First-principles data

According to MS-B86bl, NbZr5N5 (C2/m, no. 12) (remark: doubtful: it includes the strain energy of another functional's geometry) has a formation energy of -1.4 eV/atom. At the MACE-MPA-0 (machine-learned potential) level, GdTlSe2 (R-3m, no. 166) shows a formation energy of -1.4 eV/atom. According to PBEsol, HfPdPtAl (F-43m, no. 216) has a lowest optical-branch frequency at the BZ center (negative for an imaginary mode) of 61.66 cm⁻¹. At the LDA+U level, tetragonal Bi4Ti3O12 (at 2.5 gigapascals) shows a calculated minimum vertical band gap of 2.343 eV. At the r2SCAN+rVV10 level, SnPt2SSe5 (P3m1) (remark: doubtful: it includes the strain energy of another functional's geometry) shows a formation energy of -0.4 eV/atom. According to PET-OMat-S (machine-learned potential), ZrTiFe2Ir2Si2 (P-4m2) has a G_VRH of 69.46 GPa, a polycrystalline Young's modulus (Hill) of 189.0 GPa, a C11 of 280.0 GPa, a C12 of 199.7 GPa, a C13 of 191.8 GPa and a C33 of 309.3 GPa. At the B1WC level, Ag2GeSTe2 (Cmc21, no. 36) shows a calculated minimum vertical band gap of 0.859 eV and a median of the energy distribution of optical transitions of 3.685 eV. According to PBEsol, TaMnPd6 (P-6m2) has a formation energy of -0.4 eV/atom.